Calculated properties

crystal & symmetry & system & functional & remark & result \\
\hline
O vacancy near the o-HfO₂(100)/a-SiO₂ interface & - & site 3.0 Å deep in the orthorhombic HfO₂ layer from interface 2, bound to 4 Hf atoms & TASK & one site in one model; the same calculation in HSE06 missed its lab check & ε(0/-2) − E_VBM (orthorhombic HfO₂) 4.89 eV \\
the aqueous reaction H2O2 + Si(OH)2(OSiH3)2 → H2O + Si(OH)(OOH)(OSiH3)2 & - & undissociated molecules at 1 mol/L in pure water, no explicit solvent & DLPNO-CCSD(T)/CBS//B3LYP-D4 plus ωB97M-V/SMD solvation & checked against only a few measurements & Gibbs free energy of reaction at 25 °C 24.0 kJ mol⁻¹ \\
Gd-doped monoclinic ZrO₂ (P21/c) with Gd on 12.5% of cation sites and charge-compensating vacancies on 3.12% of O sites & - & 0% biaxial strain relative to the polar phase's (001) plane, lowest-energy orientation for this phase, one Zr₂₈Gd₄O₆₂ SQS cell & r2SCAN meta-GGA & not checked against measurements; a more distorted form of the stress-free polar phase is lower & relative energy (polar Pca2_1 film = 0) -30.6 meV per formula unit \\
monoclinic HfO2 & P21/c & Y on Hf's site next to interstitial Cu, charge -1, spin 1/2, about C1 symmetry, nucleus: Cu with 3 O at 1.94 to 2.19 Å and 4 Hf at 2.57 to 2.75 Å, part of the defect and with the most spin & HSE06 hybrid DFT & not checked against measurements; this charge is never the stable one & e²Qq/h for ⁶³Cu -47.4 MHz; asymmetry of the EFG tensor 0.41 \\
clean Ta(110) surface & - & Ga atom (in CH3Ga; bonded to C, and to 3 Ta of the surface) of reacted GaMe3 (split into CH3Ga (on Ta) and 2 × CH3 (on Ta)), adsorbate coverage of 0.81 per nm² & r2SCAN on r2SCAN+rVV10 geometries & other products may be lower & Bader charge on Ga in the ground state 0.07 e; Bader charge on core-ionised Ga, counting the hole's positive charge -0.21 e; ΔN_Bader of the adsorbate (core-hole state minus ground state, overestimates charge transfer) 1.22 \\
amorphous InGaZnO4 (cooled at 270 K/ps) & - & nearest metal to an H on metal at an O vacancy holding one H (charge -1; with two electrons trapped on metals) & HSE06 ΔSCF on r2SCAN geometries & not checked against measurements; a learned potential made the glass; most sites may ionize in a larger cell; most sites include a lasting rearrangement of the glass; most sites are probably less stable than at charge +1 & 1σ of the Zn 2p CLS (N = 9 sites with Zn as that atom) 0.21 eV \\
the aqueous cleavage of the Ge-Ge bond of GeH2-Ge on an edge of a ten-atom cage cut from germanium and capped with H, as on a (100) face (a cluster model of germanium) by OH⁻ & - & 3 further explicit waters, etchant at 1 mol/L, direct path with no adduct & LC-ωPBE-D3(BJ)/SMD//B3LYP-D4 & this method missed its lab check; ωB97M-V's barriers for Ge and SiGe are far above those from measured etch rates & activation free energy at 25 °C (largest rise from the reactants or any earlier minimum) 128.0 kJ mol⁻¹; base-10 logarithm of the per-bond Eyring rate in s⁻¹ at 25 °C and an etchant concentration of 1 mol L⁻¹ -9.6 \\
H/Ge(100)-(2×1) (1 ML, one H per dimer atom) & - & O atom (bonded to 2 Ge of the surface) of reacted RuO4 (split into GeHO3Ru (with GeH from the slab, on Ge) and O (on Ge)), adsorbate coverage of 0.78 per nm² & r2SCAN+rVV10 & other products may be lower & shortest O(adsorbate)–Ge(surface) bond length 1.79 Å; d_max(O–Ge) to the surface 1.88 Å; vertical position with respect to the top non-H surface atom prior to adsorption 0.7 Å \\
Aurivillius-phase SBT & Cmc2₁ & nitrogen at the oxygen position (N_{O}), substitutional site 8b, coordination number 1 with Ta ligands, mean bond length at the site 1.89 Å & HSE06 hybrid DFT & a further charge may be stable; not checked against measurements & highest stable charge state 5 e; minimum stable charge state -1 e \\
interstitial H near the interface of SiO2 on Si(111) & - & 2.0 Å into the amorphous SiO2 from interface 1, bonded to 1 O at charge +1, bonded to 1 Si at charge -1 & HISS & one site in one model; shallow levels aren't counted; its rebonding leaves an atom further out short of a bond; the defect moves or rebonds away from this site; its depth differs with its charge & stable defect charge at EF − EV = 0, with EV that of Si 1 e; stable defect charge at the n-type limit of the Si gap (EF = E_CBM) -1 e \\
ordered Hf₀.₅Zr₀.₅O₂ & Pc & defect pair of aluminum at the zirconium position and titanium at the hafnium position (Al_{Zr}–Ti_{Hf}), polar orthorhombic, layer-by-layer Hf/Zr ordering on (001), defect charge -2, total spin 1/2, defect point group ≈ C1 & r2SCAN on HSE06 geometries & - & combined contribution of all aluminum atoms to the net spin magnetisation 0.00 electrons; combined contribution of all hafnium atoms to the net spin magnetisation 0.01 electrons; combined contribution of all oxygen atoms to the net spin magnetisation 0.08 electrons; combined contribution of all titanium atoms to the net spin magnetisation 0.87 electrons; combined contribution of all zirconium atoms to the net spin magnetisation 0.03 electrons \\
solid In(C13H30N3S)(Me)2 (C13H30N3S has SMILES CC(C)(C)N=S(C)(=NC(C)(C)C)[N-]C(C)(C)C) & - & disordered molecular solid treated as ordered, P21/c symmetry, primitive cell of 8 formula units, packing assumed from the corresponding aluminum compound & r2SCAN-D4//rev-vdW-DF2 & the same calculation in rev-vdW-DF2 missed its lab check on differences between like compounds; the real compound may be bridged, and far less volatile & magnitude of the static lattice energy (vibrations neglected) 99.1 kJ mol⁻¹; sublimation enthalpy at 298 K, estimated as the static lattice energy magnitude minus 2RT 94.1 kJ mol⁻¹; D4 term of the sublimation energy excluding zero-point and thermal effects 69.1 kJ mol⁻¹ \\
SiH₂N(C(CH₃)(NCH₃))(CH₃)* → SiHN(C(CH₃)(NCH₃))(CH₃)* + H* on the Co/Si-terminated CoSi₂(110) surface & - & - & RPBE//rev-vdW-DF2 & - & activation energy from the adsorbed reactant 0.13 eV \\
α-cristobalite SiO2(101) with 4.9 NH2 per nm² & - & etch step (*O)3Si(NH2) + HCl(g) → (*O)2SiCl(NH2) + *OH (HCl breaking the Si-O back bond), 1.63 nm² cell & transition-state theory on rev-vdW-DF2//r2SCAN+rVV10 & r2SCAN+rVV10 missed its lab check on barriers; a higher saddle may lie on the way; a proton is already shared or passed in the adsorbed state; the surface is metastable, as it has a lower form & log10 of the rate constant in s⁻¹ for reaction from the adsorbed state at 25 °C -17.6; log10 of the rate constant in s⁻¹ for reaction from the adsorbed state at 250 °C -4.6; log10 of the rate constant in s⁻¹ for reaction from the adsorbed state at 600 °C 2.3 \\
molybdenum disilicide (MoSi₂) & I4/mmm & dissolved In, element-rich limits at μi = μi(pure element) or where a vacancy formation energy reaches zero, other compounds neglected & optB86b-vdW on r2SCAN geometries & not checked against measurements; may not be converged with the cell's size; a lower, disordered structure isn't counted; this route is in doubt & activation energy for interstitial diffusion at equilibrium under Mo-rich conditions, referenced to the most stable site 7.35 eV; activation energy for interstitial diffusion at equilibrium under Si-rich conditions, referenced to the most stable site 6.66 eV \\
o-ZrO₂ (Pca2_1) anion-doped with Se on 3.12% of the anion sublattice & - & Zr₃₂O₆₂Se₂ cell at zero stress, coherent polarization reversal in which polar layers become spacers and vice versa & r2SCAN+rVV10 & not checked against measurements & polarisation switching barrier 91.2 meV per formula unit; end-point energy difference of the switching path (final minus initial) at fixed dopant arrangement 46.3 meV per formula unit; spontaneous polarization Ps (half the switched charge along c) 57.9 μC cm⁻² \\
beryllium and germanium co-doped GaN, hexagonal BN-like polymorph with planarity enforced, 4.17% and 4.17% of cation sites respectively & - & unstressed, disorder represented by a single Ga₄₄Be₂Ge₂N₄₈ quasirandom cell & r2SCAN+rVV10 & - & ECN of Ga 3.5; mean bond length at Ga sites 1.928 Å; ECN of Be 3.0; mean bond length at Be sites 1.730 Å; ECN of Ge 3.6; mean bond length at Ge sites 1.878 Å \\
zirconium mononitride (ZrN) & Fm3̄m & [100] tensile test at a constant confining pressure of 8 GPa, other stresses relaxed, stress and strain measured from the hydrostatically compressed state & r2SCAN meta-GGA & - & transverse strain ε⊥ orthogonal to [010] and the load under an applied tensile strain of 1% -0.2 %; transverse strain ε⊥ orthogonal to [010] and the load under an applied tensile strain of 2.5% -0.4 %; transverse strain ε⊥ orthogonal to [010] and the load under an applied tensile strain of 5% -0.8 %; transverse strain ε⊥ orthogonal to [010] and the load under an applied tensile strain of 7.5% -1.1 % \\
amorphous gallium-zinc oxide (2:1 Ga:Zn) & - & O atom (bonded to 2 Ga and 1 Zn; 3.74 Å from the defect) at interstitial H (charge -1; as a hydroxyl; nearest metals Ga at 2.4 Å, Ga at 2.4 Å, Ga at 2.6 Å, Ga at 2.9 Å and Ga at 3.0 Å) & HSE06 on r2SCAN geometries & such values missed their lab check; a learned potential made the glass; metals trap two of the electrons; includes a lasting rearrangement of the glass & ¹⁷O C_Q 5.87 MHz \\
reaction Al(C₂H₅)Cl₂* → AlCl₂* + C₂H₅* on Al-terminated D0₂₃-ZrAl₃(110) & - & - & rev-vdW-DF2 & this method puts whole depositions too far uphill & surface reaction energy ΔE, each adsorbate in its own cell 0.31 eV \\
1,3-CHD on Mo(110) with 3.6 preadsorbed PF₃ per nm² & - & 1.12 nm² cell, chd: 1,3-cyclohexadiene & optB88-vdW//rev-vdW-DF2 & the same calculation in rev-vdW-DF2 missed its lab check on clean surfaces & E_ads (negative if bound) -2.57 eV; adsorption energy relative to that on the clean surface (positive = destabilized) -0.13 eV \\
gaseous Ga(NH2)(NHtBu)2⁻ & - & doublet, anion of: amidobis(tert-butylamido)gallium & ωB97X-D3(BJ) & the ion is at best metastable & Hirshfeld charge on Ga 0.17 e; net charge on the amido ligand from Hirshfeld population analysis -0.32 e; least positive Hirshfeld charge on one tert-butylamido ligand -0.44 e; most positive Hirshfeld charge on one tert-butylamido ligand -0.41 e; Hirshfeld spin on Ga 0.65; Hirshfeld ρ_spin(NH2) 0.11 \\
Ru2Al3 & I4/mmm & antisite disorder, long-range order parameter 0.00, where 1 is ordered and 0 random, begun with parallel moments & LDA on PBEsol geometries & the lattice partly rebuilt itself on relaxing; a cell changed shape, which a film might not allow; relaxed without spin & g(EF), electronic density of states per atom at the Fermi level 0.54 states/(eV atom); ΔE per atom with respect to the ideal crystal 0.325 eV atom⁻¹ \\
(110)-oriented Si slab terminated with one H per top atom and then given 7.2 F-for-H substitutions per nm² & - & recoil ejection of SiF from the surface, 8.874 eV center-of-mass recoil of SiF along the outward normal, with its Si atom 1.33 Å below the highest atom and 3 Si-Si bonds to the substrate, cell area 1.25 nm², T = 0 K, one trajectory & r2SCAN molecular dynamics & - & SiF restoring force (t = 115.29 fs) 0.41 eV/Å; SiF restoring force (t = 155.79 fs) 0.08 eV/Å \\
amorphous indium-zinc oxide (2:1 In:Zn) & - & O atom (bonded to 3 In and 1 Zn; 2.75 Å from the defect) at an O vacancy holding one H (charge +1; as H on metal; the missing O was bonded to 3 In and 1 Zn; nearest metals In at 2.1 Å, Zn at 2.4 Å, In at 2.6 Å, In at 2.7 Å and In at 3.0 Å) & HSE06 on r2SCAN geometries & such values missed their lab check; a learned potential made the glass; includes a lasting rearrangement of the glass & ¹⁷O C_Q -0.59 MHz \\
aluminum nitride (AlN) & - & nitrogen-on-aluminum antisite (N_{Al}), charge +3, Cs symmetry, local vibrational mode: the 2nd highest of 2 & PBEsol at r2SCAN's lattice & - & ω_harm 1032 cm-1 \\
the reaction CH3N(CH)CH2CN(CH)CH3* → CH3N(C)CH2CN(CH)CH3* + H* on Co(0001) & - & - & r2SCAN+rVV10//rev-vdW-DF2 & the same calculation in rev-vdW-DF2 missed its lab check; its magnetic state may differ from rev-vdW-DF2's; the program warned about an electronic state & activation energy from the adsorbed reactant 0.16 eV \\
rearranged bare monoclinic ZrO₂(001) after adsorption of 11.2 HCl/nm² & - & removal of one surface atom as ZrCl4(g), surface area of 1.07 nm² per cell & r2SCAN+rVV10 & not checked against measurements; a rebuilt layer, which a real surface needn't reach; an upper bound & ΔE_rem (minimum over sites found, any ligands supplied by the surface) 1.40 eV \\
Al on In's site near the interface of amorphous Al2O3 on amorphous In3GaZn2O8 & - & 2.3 Å into the amorphous In3GaZn2O8 from interface 1, at a site bonded to 5 O & HISS & one site in one model; shallow levels aren't counted & thermodynamically stable charge state with EF at the valence band maximum of amorphous In₃GaZn₂O₈ 2 e; most stable charge state when EF lies at the CBM of a-In₃GaZn₂O₈ 0.00 e \\
α-AlF3(11-20) & - & ligand transfer F* + Hhfac → hfac* + HF, which hands hfac to a top Al atom (originally bonded to 5 F), 1.39 nm² cell & RPBE//r2SCAN+rVV10 & not checked against measurements; includes a rearrangement after desorption & E_des(product) -0.64 eV \\
amorphous Ga-Zn oxide (Ga:Zn = 1:1) & - & Zn atom (bonded to 3 O; to 4 O without the defect; 1.88 Å from the defect) at an O vacancy (charge 0; the missing O was bonded to 1 Ga and 3 Zn; nearest metals Zn at 1.5 Å, Zn at 1.6 Å, Zn at 1.9 Å, Ga at 1.9 Å and Zn at 3.7 Å) & r2SCAN meta-GGA & such values missed their lab check; a learned potential made the glass & electric quadrupole interaction constant C_Q(⁶⁷Zn) -22.9 MHz; asymmetry ηQ of the quadrupole coupling tensor 0.79 \\
gallium(III) nitride (GaN) & - & Feᵢ diffusion, path: the lowest for long-range travel within one plane, charge +1 & r2SCAN meta-GGA & a rival form or path lies close; the supercell may bias an open shell's anisotropy; not checked against measurements & lowest eigenvalue of the saddle-point elastic dipole tensor relative to the orientation-averaged ground state (positive for lattice expansion) -3.2 eV; middle eigenvalue of ΔP = P_saddle − ⟨P_ground state⟩, with ⟨ ⟩ the average over orientations (positive for lattice expansion) 2.4 eV; highest principal value of the activation elastic dipole tensor (saddle point minus orientation-averaged ground state, positive for expansion) 8.1 eV \\